clean Ru(0001) surface, bis(ethylcyclopentadienyl)ruthenium adsorbed on a full inhibitor layer of 1,2-ethanedithiol (bound by ethanedithiol → C2H5S2* + ½ H2; 3.2 per nm²), 1.57 nm² cell | r2SCAN+rVV10 | minimum interatomic distance between C of the adsorbed molecule and H of the inhibitor layer 2.37 Å | Ru height of the precursor above the pristine layer's top heavy atom 3.3 Å | net charge of the adsorbed molecule by Bader charge analysis 0.00 e
amorphous HfO2 with 6.7 OH per nm², (cyclopentadienyl)tris(dimethylamido)hafnium adsorbed on a full inhibitor layer of butyltrihydroxysilane (bound by Si(nBu)(OH)3 + OH* → SiC4H11O3* + H2O; 4.2 per nm²), less one molecule per cell,, 1.19 nm² cell | r2SCAN+rVV10 (remark: one patch of a glass that a learned potential made; the reference layer relaxed to a lower form) | minimum interatomic distance between C of the adsorbed molecule and H of the inhibitor layer 2.31 Å | Hf height of the precursor above the pristine layer's top heavy atom 1.3 Å | net charge of the adsorbed molecule by Bader charge analysis 0.02 e
clean W(110) surface, Mo(CO)6 adsorbed on a full inhibitor layer of 1-hexyne (bound by BuCCH → C6H9* + ½ H2; 5.4 per nm²), less one molecule per cell,, 1.48 nm² cell | r2SCAN+rVV10 (remark: its electronic state is in doubt) | minimum interatomic distance between C of the adsorbed molecule and H of the inhibitor layer 2.57 Å | Mo height of the precursor above the pristine layer's top heavy atom 2.0 Å | net charge of the adsorbed molecule by Bader charge analysis -0.03 e
amorphous Al2O3 with 7.2 OH per 100 Å² of surface, bis(ethylcyclopentadienyl)ruthenium adsorbed on a full inhibitor layer of acetylacetone (enol) (bound by Hacac + OH* → C5H7O2* + H2O; 3.6 per nm²), 1.11 nm² cell | r2SCAN+rVV10 (remark: crowded by its periodic images; one patch of a glass that a learned potential made; the slab has a lower form) | minimum interatomic distance between C of the adsorbed molecule and H of the inhibitor layer 2.54 Å | Ru height of the precursor above the pristine layer's top heavy atom 2.5 Å | net charge of the adsorbed molecule by Bader charge analysis 0.00 e